{"formula": "Cr₂MoVN₄", "sg": "P3m1", "case": "(0001) plane strained biaxially by +2.4%, remaining dimensions unchanged", "xc": "HSE", "electronic density of states near the Fermi level (within about 0.2 eV) [states/eV per atom]": 0.361, "strain-induced change in total energy [meV/atom]": 25.29, "mean in-plane normal stress in the tension-positive convention [GPa]": 18.39}
{"formula": "Mo₃Ni", "sg": "Cmmm", "xc": "DFT-LDA", "electronic density of states near the Fermi level (within about 0.2 eV) [states/eV per atom]": 0.806, "Fermi-surface average of vF [10⁵ m/s]": 4.726}
{"formula": "AgCu₂Br₄", "sg": "I4̄", "xc": "HSE", "electronic density of states near the Fermi level (within about 0.2 eV) [states/eV per atom]": 0.756}
{"formula": "BaSrNb₂O₆", "sg": "Fm3̄m", "xc": "TM", "electronic density of states near the Fermi level (within about 0.2 eV) [states/eV per atom]": 0.250}
{"formula": "Pt3TeSSe4", "sg": "P3m1", "case": "+2% biaxial strain in the (0001) plane, other dimensions held", "xc": "DFT-LDA", "electronic density of states near the Fermi level (within about 0.2 eV) [states/eV per atom]": 0.293}
{"formula": "LaCu₂AsP", "sg": "I4mm", "xc": "MS1", "electronic density of states near the Fermi level (within about 0.2 eV) [states/eV per atom]": 0.313}
{"formula": "Ge₈SiC", "sg": "Imm2", "case": "(001)-plane biaxial strain: -1.2%", "xc": "r²SCAN+D3(BJ)-ATM", "electronic density of states near the Fermi level (within about 0.2 eV) [states/eV per atom]": 0.050}
{"formula": "NiCu₂In₄", "sg": "R3̄m", "case": "(0001)-plane biaxial strain: +1%", "xc": "AM05", "electronic density of states near the Fermi level (within about 0.2 eV) [states/eV per atom]": 0.432, "strain-induced change in total energy [meV/atom]": 0.905, "mean in-plane normal stress in the tension-positive convention [GPa]": 0.912}
{"formula": "Al₂In₂PAs₃", "sg": "C2/m", "xc": "HSE", "electronic density of states near the Fermi level (within about 0.2 eV) [states/eV per atom]": 0.319}
{"formula": "Ti₆CSb", "sg": "R3̄", "xc": "r²SCAN", "electronic density of states near the Fermi level (within about 0.2 eV) [states/eV per atom]": 0.579}
{"formula": "PtLiZn", "sg": "I4mm", "xc": "GGA-PBEsol", "electronic density of states near the Fermi level (within about 0.2 eV) [states/eV per atom]": 0.260, "Fermi-surface average of vF [10⁵ m/s]": 7.304, "direction-averaged Drude plasma frequency [eV]": 6.047, "bare in-plane plasma frequency ωp,ab [eV]": 5.226, "intraband plasma frequency ωp (E ∥ c) [eV]": 7.420, "ρ0λ averaged over transport directions [10⁻¹⁶ Ω m²]": 12.61}
{"formula": "Zr₂W₂C₃", "sg": "R3̄m", "xc": "HISS", "electronic density of states near the Fermi level (within about 0.2 eV) [states/eV per atom]": 0.226}
{"formula": "YIrGa₅", "sg": "P4/mmm", "xc": "r²SCAN", "electronic density of states near the Fermi level (within about 0.2 eV) [states/eV per atom]": 0.257}
{"formula": "Ti₃Ru", "sg": "Fm3̄m", "xc": "SCAN", "electronic density of states near the Fermi level (within about 0.2 eV) [states/eV per atom]": 0.747, "Fermi-surface average of vF [10⁵ m/s]": 4.090, "electron spin polarization in an energy window around EF [%]": -10.29, "largest on-site spin moment [μB]": 1.375, "energy relative to the Immm phase [meV/atom]": 56.73}
{"formula": "ZrHfRu", "sg": "I4mm", "xc": "HSE12s", "electronic density of states near the Fermi level (within about 0.2 eV) [states/eV per atom]": 0.764, "Fermi-surface average of vF [10⁵ m/s]": 4.115}
{"formula": "MoTeS₄", "sg": "P2/m", "case": "(100)-plane biaxial strain: +1%", "xc": "OFR2", "electronic density of states near the Fermi level (within about 0.2 eV) [states/eV per atom]": 0.225, "electron spin polarization in an energy window around EF [%]": 99.03, "largest on-site spin moment [μB]": 1.813}
{"formula": "Ag3BiS4", "sg": "C2/m", "xc": "LAK", "electronic density of states near the Fermi level (within about 0.2 eV) [states/eV per atom]": 0.375}
{"formula": "RuCu₂", "sg": "P3̄m1", "xc": "r²SCAN", "electronic density of states near the Fermi level (within about 0.2 eV) [states/eV per atom]": 0.781, "Fermi-surface average of vF [10⁵ m/s]": 4.531, "direction-averaged Drude plasma frequency [eV]": 6.864, "bare in-plane plasma frequency ωp,ab [eV]": 7.446, "intraband plasma frequency ωp (E ∥ c) [eV]": 5.519, "ρ0λ averaged over transport directions [10⁻¹⁶ Ω m²]": 6.340}
{"formula": "La₂GaAl₂Ge", "sg": "P6̄m2", "xc": "LDA (VWN)", "electronic density of states near the Fermi level (within about 0.2 eV) [states/eV per atom]": 0.461}
{"formula": "ZrPtPdZn", "sg": "Imm2", "xc": "HSE", "electronic density of states near the Fermi level (within about 0.2 eV) [states/eV per atom]": 0.475, "Fermi-surface average of vF [10⁵ m/s]": 6.178}
{"formula": "Sc4Al3", "sg": "P6/mmm", "xc": "r²SCAN", "electronic density of states near the Fermi level (within about 0.2 eV) [states/eV per atom]": 1.080}
{"formula": "MgRh2NiC", "sg": "P4/mmm", "xc": "DFT-LDA", "electronic density of states near the Fermi level (within about 0.2 eV) [states/eV per atom]": 0.244}
{"formula": "Zr₂CoNi", "sg": "P2₁/m", "case": "at 12 gigapascals", "xc": "r²SCAN-L", "electronic density of states near the Fermi level (within about 0.2 eV) [states/eV per atom]": 0.774}
{"formula": "LaZnAl", "sg": "C2/m", "xc": "AM05", "electronic density of states near the Fermi level (within about 0.2 eV) [states/eV per atom]": 0.741}
{"formula": "TiNbPt₆", "sg": "P4/mmm", "case": "fixed TiNbRu₆ cell", "xc": "r²SCAN", "electronic density of states near the Fermi level (within about 0.2 eV) [states/eV per atom]": 0.923}
{"formula": "Ta₃VW₄", "sg": "P4/mmm", "xc": "vdW-DF3-opt1", "electronic density of states near the Fermi level (within about 0.2 eV) [states/eV per atom]": 0.717}
{"formula": "Ti₅Ru", "sg": "Cmmm", "case": "under uniaxial strain of +3% in the [100] direction", "xc": "rev-vdW-DF2", "electronic density of states near the Fermi level (within about 0.2 eV) [states/eV per atom]": 1.297}
{"formula": "CaRu₂P₂", "sg": "I4/mmm", "xc": "r²SCAN+rVV10", "electronic density of states near the Fermi level (within about 0.2 eV) [states/eV per atom]": 0.257}
{"formula": "HfZrGe2As2", "sg": "P4mm", "xc": "optB88-vdW", "electronic density of states near the Fermi level (within about 0.2 eV) [states/eV per atom]": 0.382}
{"formula": "MnP-type NiSi", "case": "+2% strain along the [100] axis, no transverse cell relaxation", "xc": "HSE", "electronic density of states near the Fermi level (within about 0.2 eV) [states/eV per atom]": 0.208, "strain-induced change in total energy [meV/atom]": 4.446, "σ (uniaxial, tension positive) [GPa]": 5.703}
{"formula": "CaTaP₂", "sg": "R3̄m", "xc": "r²SCAN+SOC", "electronic density of states near the Fermi level (within about 0.2 eV) [states/eV per atom]": 0.499, "Fermi-surface average of vF [10⁵ m/s]": 4.525}
{"formula": "ZrMo₂SiC₄", "sg": "P3m1", "case": "(101̄0) plane strained biaxially by +1%, remaining dimensions unchanged", "xc": "r²SCAN", "electronic density of states near the Fermi level (within about 0.2 eV) [states/eV per atom]": 0.330, "strain-induced change in total energy [meV/atom]": 3.363, "mean in-plane normal stress in the tension-positive convention [GPa]": 4.105}